DFT results

## SnGeTe2 in Pm
Boltzmann equation in r2SCAN+rVV10 results
proportion of κ_lat due to interband phonon tunnelling at 300 K (r2SCAN with vdW interactions): 3.65 %
κ_L anisotropy (max/min) at 300 K from the r²SCAN phonon BTE: 1.41
lowest directional κ_L at 300 K (r2SCAN, phonon BTE): 2.08 W m⁻¹ K⁻¹
mode-averaged phonon linewidth normalized by frequency at 300 K in r2SCAN with van der Waals corrections: 2.4 %
BTE-calculated mean phonon thermal conductivity κ_ph at 300 K using the r²SCAN functional: 2.44 W m⁻¹ K⁻¹

## AgGa2AsTe2 in I-4m2
Boltzmann equation in r2SCAN+rVV10 results
proportion of κ_lat due to interband phonon tunnelling at 300 K (r2SCAN with vdW interactions): 3.26 %
κ_L anisotropy (max/min) at 300 K from the r²SCAN phonon BTE: 2.58
lowest directional κ_L at 300 K (r2SCAN, phonon BTE): 1.18 W m⁻¹ K⁻¹
mode-averaged phonon linewidth normalized by frequency at 300 K in r2SCAN with van der Waals corrections: 2.6 %
BTE-calculated mean phonon thermal conductivity κ_ph at 300 K using the r²SCAN functional: 2.43 W m⁻¹ K⁻¹